r2SCAN run on Au7Pt2 (#189) finished: imaginary part of the interband dielectric function at 0.5 eV = 53, imaginary part of the interband dielectric function at 0.75 eV = 45, imaginary part of the interband dielectric function at 1 eV = 30, imaginary part of the interband dielectric function at 1.25 eV = 21, imaginary part of the interband dielectric function at 1.5 eV = 15, imaginary part of the interband dielectric function at 2 eV = 16
r2SCAN run on K2SbSO4F3 (#19) finished: enthalpy of formation = -2.23 eV/atom
r2SCAN run on Ga2CaSr2 (#166) finished: DOS at E_F = 0.49 per eV per atom
r2SCAN run on Al5Ag7La (#44) finished: imaginary part of the interband dielectric function at 3 eV = 11, imaginary part of the interband dielectric function at 5 eV = 5.2